First-principles data

Formula	Case	Theory	Remark	Equilibrium trap charge state with E<sub>F</sub> at E<sub>v</sub> of a-Si<sub>3</sub>N<sub>4</sub> [e]	Stable defect charge for the Fermi level at the bottom of the conduction band of amorphous Si<sub>3</sub>N<sub>4</sub> [e]
interstitial Si near the interface of SiO2 on Si3N4	6.6 Å into the amorphous Si3N4 from interface 2, bonded to 4 N at charge +4, bonded to 1 H + 2 N + 1 Si at charge -2	HISS	one site in one model; shallow levels aren't counted; includes a wider rearrangement of the stack; the defect moves or rebonds away from this site	4	-2